Calculated properties

Formula & Space group & Functional & Result & measured \\
\hline
C8H15N5O8 & P-1 & r2SCAN+rVV10 & electron effective mass at 12° from the normal to the bc plane 3.2 m_0; effective mass of electrons at an angle of 13° to the crystallographic b axis 8.7 m_0; electron effective mass at 11° from c* 34 m_0 & - \\
Na2Tl2P2S6 & C2/m & r2SCAN+rVV10 & electron effective mass at 7° from c* 0.35 m_0; m_e* along b 0.43 m_0; electron effective mass at 7° from the a axis 1.5 m_0 & - \\
LiAlSi4O10 & P2/c & DFT-r2SCAN & electron effective mass at 5° from the normal to the bc plane 0.55 m_0; effective electron mass m*_e (⊥ to that direction) 0.54 m_0 & - \\
GeTe & Cmcm & r2SCAN+rVV10 & m_e*[001] 0.060 m_0; electron effective mass m_e* along the a direction 0.16 m_0; m_e* along b 1.1 m_0 & - \\
Sr2CuO2I & R-3m & DFT-r2SCAN & ab-plane effective electron mass 0.91 m_0; m_e*[001] 2.2 m_0 & - \\
LiMgHgF6 & C2/c & DFT-r2SCAN & electron mass 7° off the [10−1] direction 9.7 m_0; m_e* along b 13 m_0; electron effective mass at 22° from the normal to the bc plane 18 m_0 & - \\
PbIn2O5 & Cmcm & DFT-r2SCAN & m_e*[001] 0.16 m_0; m_e* along b 0.21 m_0; electron effective mass m_e* along the a direction 0.23 m_0 & - \\
RaCuCmO2(BO3) & P4bm & DFT-r2SCAN & ab-plane effective electron mass 0.68 m_0; m_e*[001] 48 m_0 & - \\
C10H8CdN2O2S2 & P21/c & r2SCAN+rVV10 & electron mass 32° off the [101] direction 3.2 m_0; electron mass 13° off the [10−1] direction 5.2 m_0; m_e* along b 12 m_0 & - \\
LiPr4CuO8 & Cmmm & DFT-r2SCAN & m_e*[001] 2.0 m_0; electron effective mass m_e* along the a direction 2.2 m_0 & - \\
Ca2NiH4 & C2/c & DFT-r2SCAN & electron effective mass at 26° from c* 1.2 m_0; m_e* along b 1.8 m_0; electron mass 6° off the [10−1] direction 2.3 m_0 & - \\
C5H6N4O & P21/c & r2SCAN+rVV10 & m_e* along b 3.9 m_0; electron effective mass at 9° from the a axis 4.3 m_0; electron effective mass at 9° from c* 6.1 m_0 & - \\
KCaUCl6 & P-31c & r2SCAN+U & ab-plane effective electron mass 7.7 m_0; m_e*[001] 27 m_0 & - \\
CsCoRhSe3 & P21/m & r2SCAN+rVV10 & m_e*[001] 1.6 m_0; m_e* along b 12 m_0 & - \\
C20H11N3 & P-1 & r2SCAN+rVV10 & electron mass 11° off the [011] direction 1.0 m_0; electron effective mass at 4° from the a axis 4.2 m_0 & - \\
KCrSeS & R3m & DFT-r2SCAN & ab-plane effective electron mass 0.50 m_0; m_e*[001] 1.0 m_0 & - \\
TlCaMnBr6 & P-3 & r2SCAN+U+rVV10 & ab-plane effective electron mass 5.0 m_0; m_e*[001] 2.5 m_0 & - \\
FrNa5As2 & Immm & r2SCAN+rVV10 & electron effective mass m_e* along the a direction 0.083 m_0; m_e* along b 0.10 m_0; m_e*[001] 0.12 m_0 & - \\
C6H4BrNO3 & P21/c & r2SCAN+rVV10 & electron effective mass at 22° from the normal to the bc plane 1.3 m_0; m_e* along b 6.3 m_0; electron mass 8° off the [10−1] direction 22 m_0 & - \\
YbBeF4 & P21/c & DFT-r2SCAN & electron effective mass at 11° from the a axis 0.52 m_0; m_e* along b 0.56 m_0; electron effective mass at 11° from c* 0.57 m_0 & - \\
KLi3Cu4F12 & C2/m & DFT-r2SCAN & m_e* along b 6.0 m_0; electron mass 12° off the c-axis 11 m_0; electron effective mass at 12° from the normal to the bc plane 14 m_0 & - \\
WO3 & P63cm & DFT-r2SCAN & ab-plane effective electron mass 3.3 m_0; m_e*[001] 0.37 m_0 & WO3 (P21/c): electron mass 0.9 m_e (298 K, approximate value) \\
KLiP2O6 & C2/c & DFT-r2SCAN & electron mass 6° off the [101] direction 0.56 m_0; effective electron mass m*_e (⊥ to that direction) 0.57 m_0 & - \\
TeS7Br2 & Pnma & r2SCAN+rVV10 & m_e*[001] 1.6 m_0; m_e* along b 1.7 m_0; electron effective mass m_e* along the a direction 5.0 m_0 & - \\
CaCuO(AsO4) & P212121 & DFT-r2SCAN & electron effective mass m_e* along the a direction 4.9 m_0; m_e* along b 7.9 m_0; m_e*[001] 8.2 m_0 & - \\
Mg2CoWO6 & R3 & r2SCAN+U & ab-plane effective electron mass 2.0 m_0; m_e*[001] 6.3 m_0 & - \\
BaMg2Bi2 & P-3m1 & r2SCAN+rVV10 & ab-plane effective electron mass 0.24 m_0; m_e*[001] 1.7 m_0 & - \\
Ag3HBr4 & P21 & r2SCAN+rVV10 & electron effective mass at 6° from the a axis 0.31 m_0; effective electron mass m*_e (⊥ to that direction) 0.29 m_0 & - \\
C11H15N3O3S & P-1 & r2SCAN+rVV10 & electron mass 20° off the [1−10] direction 2.3 m_0; electron mass 28° off the [110] direction 4.4 m_0; electron effective mass at 19° from c* 11 m_0 & - \\
C10H12O2 & P-1 & r2SCAN+rVV10 & electron effective mass at 8° from the normal to the ac plane 1.2 m_0; electron effective mass at 19° from the normal to the bc plane 2.4 m_0; electron mass 19° off the c-axis 6.7 m_0 & - \\
C6H8N4S & C2/c & r2SCAN+rVV10 & electron effective mass at 11° from the normal to the bc plane 1.9 m_0; m_e* along b 4.5 m_0; electron mass 11° off the c-axis 41 m_0 & - \\
Ba2InUS6 & P21/c & r2SCAN+rVV10 & m_e* along b 1.1 m_0; electron effective mass m_e* along the a direction 1.4 m_0 & - \\